PBEsol gives the (111) surface of Ca2OsH6 (space group Fm-3m) (8.3 Å film) a specific surface energy of 0.59 J/m^2.

PBE gives a (100)-oriented surface of LaTaO4 (lanthanum tantalate) (space group I-4m2) (6.0 Å film) a conduction band minimum below the vacuum level of 3.27 eV.

PET-OMAD-S (machine-learned potential) gives a neutral In vacancy (V_In) in Ag9In2Sn (space group P2/m) (24-atom cell, from the pure elements) an E_f of 1.21 eV.

PBE gives Ni3Fe (100) (space group Pmmn) (4.1 Å film) a density of states N(E) averaged over approximately EF ± 0.2 eV of 1.293 states/eV per atom, a spin polarisation near the Fermi level of -69.10 % and a maximum spin magnetic moment on a single atom of 2.968 Bohr magnetons.

PBE gives a (010)-oriented film of TaWSi4 (about 8 Å thick ({001} on the underlying tetragonal axes), with As for the outermost Si) a vacuum work function of 4.68 eV.

PBEsol predicts that CSi3 (space group P3m1) has a density of states N(E) averaged over approximately EF ± 0.4 eV of 0.236 states/eV per atom.

PBE gives Ru2PtCoAl2 (110) (space group P4mm) (6.2 Å film) a vacuum work function of 4.85 eV.

PBEsol gives FeCo2 (11-20) (space group P-6m2) (4.9 Å film) a density of states N(E) averaged over approximately EF ± 0.2 eV of 1.043 states/eV per atom, a spin polarisation near the Fermi level of -70.04 % and a maximum spin magnetic moment on a single atom of 2.842 Bohr magnetons.

GFN1-xTB (tight binding) predicts that a neutral Ge vacancy (V_Ge) (site 2 of 3) in Si4CGe3 (space group R3m) (32-atom cell) has a density of states N(E) averaged over approximately EF ± 0.4 eV of 0.169 states/eV per atom.

PBEsol predicts that a neutral La vacancy in LaAlO3 (space group Imma) (40-atom cell) (remark: doubtful: the moment doesn't fit the electron count, so bands are partly filled on this k-mesh) has a total spin magnetic moment of the cell of 0.832 Bohr magnetons and a maximum spin magnetic moment on a single atom of 0.040 Bohr magnetons.

r2SCAN gives a (010)-oriented surface of GeSe2 (germanium diselenide) (space group Fdd2) (16.1 Å film) a conduction band minimum below the vacuum level of 4.66 eV.

SCAN gives AlTaO4 (aluminium tantalate) (space group C2/m) a calculated band gap of 4.59 eV.